DFT results

Compound; Space group; Case; Functional; Result
CdAc2O4; I4/mmm; -; DFT-r2SCAN; ΔHf -2.8 eV/atom
Na₃TeF; Pm3̄m; (001) plane strained biaxially by +1.5%, remaining dimensions unchanged; DFT-HSE06; "average nearest-neighbor distance 2.559 Å; minimum first-shell distance around Na 2.345 Å; longest Na bond length in the first coordination shell 2.381 Å"
ordered Sn₀.₄Ge₀.₆Te; Immm; -; PET-OMAD-S (machine-learned potential); V/N 28 Å³/atom
K₂Mg₂SbBi; P2₁/m; -; MACE-MPA-0 (machine-learned potential); ΔE relative to the P4mm configuration 1.648 meV per atom